Relaxed structures from a DFT study of Co on Al's site in AlN (P63mc)

They can include metastable forms, forms that only their symmetry keeps from distorting, and reference structures, such as a clean host or a free molecule. Many lattices were held, and may come from another functional. Learned potentials proposed many of the starting structures, and made any amorphous part.

A supercell with the defect (79 Al, 1 Co and 80 N atoms, charge -2, net moment 2 μB), relaxed in HSE06:
160
Lattice="-12.4285 0 0 6.2142 -5.3817 9.9579 -1.5536 13.4542 0" pbc="T T T"
Al -12.412 1.768 0.009
Al -9.33 1.796 0
Al -12.429 7.176 0
Al -9.319 7.166 -0.001
Al -10.88 9.884 0.002
Al -9.337 12.545 0.002
Co -12.459 12.604 0.048
Al -6.211 12.562 0.005
Al -3.066 12.554 0.006
N -7.758 -0.898 1.911
N -4.661 -0.894 1.908
N -1.563 -0.895 1.917
N -9.315 1.802 1.909
N -6.214 1.792 1.9
N -3.108 1.795 1.902
N -0.007 1.806 1.92
N -10.876 4.484 1.902
N -7.761 4.486 1.898
N -4.661 4.482 1.893
N -1.559 4.488 1.903
N -9.318 7.166 1.9
N -6.211 7.175 1.89
N -3.111 7.168 1.898
N -0.001 7.173 1.903
N -10.869 9.853 1.91
N -7.766 9.865 1.898
N -4.661 9.867 1.899
N -1.558 9.854 1.908
N -10.866 -0.9 2.184
Al -10.877 0.885 2.489
Al -7.776 0.891 2.488
Al -4.66 0.897 2.489
Al -1.546 0.893 2.492
Al -9.32 3.586 2.485
Al -6.214 3.583 2.483
Al -3.107 3.587 2.487
Al -0.002 3.589 2.491
Al -10.876 6.277 2.486
Al -7.763 6.278 2.485
Al -4.662 6.276 2.485
Al -1.555 6.281 2.488
Al -9.322 8.967 2.482
Al -6.212 8.971 2.481
Al -3.105 8.97 2.481
Al 0 8.979 2.488
Al -10.878 11.659 2.496
Al -7.768 11.663 2.488
Al -4.658 11.664 2.487
Al -1.541 11.666 2.483
N -9.285 -1.815 4.423
N -6.207 -1.794 4.389
N -3.115 -1.793 4.39
N -0.033 -1.814 4.418
N -7.766 0.898 4.396
N -4.66 0.898 4.394
N -1.556 0.901 4.4
N 1.554 0.938 4.421
N -9.319 3.598 4.386
N -6.212 3.584 4.379
N -3.107 3.589 4.388
N -0.004 3.602 4.397
N -7.763 6.278 4.379
N -4.663 6.275 4.38
N -1.555 6.281 4.388
N 1.552 6.279 4.385
N -9.317 8.962 4.379
N -6.213 8.968 4.378
N -3.111 8.961 4.38
N 0 8.967 4.395
Al 1.554 -0.898 4.894
Al -7.76 -0.902 4.988
Al -4.661 -0.901 4.984
Al -1.559 -0.901 4.983
Al -9.32 1.802 4.984
Al -6.215 1.794 4.981
Al -3.107 1.795 4.983
Al 0 1.804 4.984
Al -7.763 4.485 4.974
Al -4.664 4.484 4.979
Al -1.557 4.491 4.985
Al 1.557 4.489 4.983
Al -9.318 7.175 4.973
Al -6.213 7.176 4.987
Al -3.112 7.175 4.979
Al 0 7.176 4.982
Al -7.769 9.864 4.972
Al -4.659 9.865 4.972
Al -1.561 9.86 4.982
Al 1.561 9.859 4.984
N 1.553 -0.897 6.847
N -6.224 -3.587 6.857
N -3.097 -3.585 6.858
N 0 -3.597 6.884
N 3.106 -3.596 6.884
N -7.76 -0.895 6.888
N -4.661 -0.903 6.886
N -1.559 -0.893 6.885
N -6.211 1.79 6.88
N -3.11 1.794 6.882
N -0.006 1.803 6.887
N 3.114 1.797 6.884
N -7.762 4.471 6.855
N -4.664 4.475 6.862
N -1.559 4.488 6.885
N 1.558 4.489 6.884
N -9.327 7.181 6.855
N -6.214 7.176 6.87
N -3.105 7.179 6.864
N 0 7.171 6.88
Al 0.006 -1.793 7.446
Al 3.102 -1.793 7.447
Al 1.555 0.891 7.446
Al -6.215 -1.809 7.486
Al -3.106 -1.804 7.478
Al -7.765 0.897 7.473
Al -4.662 0.892 7.474
Al -1.555 0.899 7.47
Al -6.215 3.592 7.472
Al -3.117 3.594 7.482
Al 0.001 3.597 7.474
Al 3.118 3.594 7.481
Al -7.772 6.274 7.49
Al -4.663 6.277 7.502
Al -1.562 6.286 7.481
Al 1.566 6.288 7.486
Al -6.215 8.975 7.486
Al -3.114 8.965 7.472
Al 0 8.965 7.472
Al 3.113 8.964 7.471
N -4.653 -4.298 9.308
N -4.526 6.195 9.326
N 4.498 6.171 9.299
N -1.548 -4.481 9.371
N 1.554 -4.478 9.373
N 4.652 -4.477 9.366
N -6.235 -1.78 9.381
N -3.086 -1.768 9.375
N 0.005 -1.794 9.358
N 3.102 -1.791 9.36
N -4.661 0.888 9.373
N -1.545 0.899 9.369
N 1.549 0.888 9.357
N 4.658 0.896 9.373
N -6.212 3.572 9.367
N -3.098 3.56 9.377
N 0.003 3.596 9.372
N 3.095 3.558 9.375
N -1.533 6.288 9.376
N 1.538 6.294 9.379
Al 1.552 -0.901 9.946
Al 0.005 1.8 9.946
Al -0.004 -3.59 9.952
Al 3.112 -3.588 9.952
Al -4.664 -0.914 9.954
Al -1.543 -0.893 9.952
Al 4.655 -0.897 9.955
Al 3.1 1.786 9.952
Al -1.561 4.492 9.952
Al 1.566 4.5 9.951
Al 4.664 4.498 9.957
